Computed values

r²SCAN predicts that the stannite-type SnMnCu₂Se₄ (001) surface (top layer half a layer of Cu, then 2 Se, pattern: 2 of 2 that end so) has a surface relaxation Δz of the outer Cu atoms (relative to the slab center, outward positive) of -1.25 Å. r²SCAN predicts that a random substitutional alloy of Ba₄Nb₁.₇₅Ta₀.₂₅O₉ (P6₃/m) has an enthalpy of mixing of -0.1 meV per atom, a regular-solution interaction parameter of -0.007 eV per shared site, a calculated density of 5.63 g cm⁻³ and a (V − V_Vegard)/V_Vegard of 0.0 %. HSE06 predicts that a pair made of substitutional hafnium on the indium site and the hydrogen interstitial in monoclinic ZnGaInO₄ (P2/m) (an ordered alloy) has a binding energy (p-type limit, EF = Ev, energy released on pairing) of -0.04 eV, a binding energy (EF = Ev + Eg/2, energy released on pairing) of -0.04 eV, a binding energy (n-type limit, EF = Ec, energy released on pairing) of -0.04 eV and a binding energy (neutral defects, energy released on pairing) of -0.04 eV. r²SCAN+rVV10 gives the (10-14) surface of Ca4MgSe5 (R-3m) (ending in Se (out of CaSe) over Ca (out of CaSe), Se (out of CaSe), Ca (out of CaSe) and MgSe, from the bulk band edges) an ionization energy of 5.92 eV. r²SCAN predicts that a random alloy of Ag1.25Cu0.75CdGeS4 (Pmn21) has a mean first-shell distance R for Ag–S pairs of 2.53 Å and a mean first-shell distance R for Cu–S pairs of 2.32 Å. r²SCAN+rVV10 predicts that the tetragonal SnBeAg₂Se₄ (102) surface (I4̄) (top layer Se, then Ag₂BeSnSe₂, from the bulk band edges) has an ionization energy of 5.76 eV. HSE06 predicts that the trigonal BaSb₂O₆ (101̄1) surface (P3̄1m) (top layer 2 O, then Sb, from the bulk band edges) has an ionization energy of 8.49 eV. HSE06 predicts that tetragonal BiOI (P4/nmm) has a computed electronic band gap of a single layer of 2.34 eV. HSE06 gives the germanium vacancy in tetragonal HgAg₂GeS₄ (I4̄2m) (remark: further charges may be stable) a (2+/0) level relative to the valence band maximum of 0.97 eV and a (2+/0) level's depth below the conduction band minimum of 0.26 eV. r²SCAN with HSE06 band edges predicts that substitutional nitrogen on the selenium site in orthorhombic Cu₃SbSe₃ (Pnma) (site 4c at 0.01 0.25 0.36) has a (0/-) level relative to the valence band maximum of 0.03 eV and a (0/-) level's depth below the conduction band minimum of 1.29 eV. r²SCAN+U predicts that the cubic VTiF₆ (100) surface (Fm3̄m) (top layer F, then TiVF₄, from the bulk band edges) has an ionization energy of 5.46 eV. r²SCAN gives the monoclinic In₂Cu₂SeS₃ (110) surface (C2) (top layer S, then In and, on the other side, top layer Cu, then S) a γ_avg of 0.52 J/m2 and an average of the principal surface stresses (mean of both faces, tension positive) of -0.2 N/m. r²SCAN predicts that Nb/Sr site exchange in monoclinic NbSrF₇ (P2₁/m) (charge: 0) has a swap energy ΔE_swap for two nearby atoms of 5.60 eV. r²SCAN predicts that orthorhombic GaPtLa (Pnma) has a computed band-gap energy (incl. SOC) of 0.00 eV. r²SCAN+rVV10 with HSE06 band edges predicts that S on P's site in K3AlP2 (P-1) (site 2i at 0.41 0.41 0.96) (remark: further charges may be stable) has a number of unpaired spins in charge state +1 of 0.00 and a number of unpaired spins in charge state 0 of 1. r²SCAN with HSE06 band edges gives the sulfur vacancy in monoclinic Er₃NdS₆ (P2₁/m) (site 2e at 0.48 0.25 0.11, in the growth that favours it most) (remark: further charges may be stable) a formation energy (EF = Eg/2) of 0.13 eV.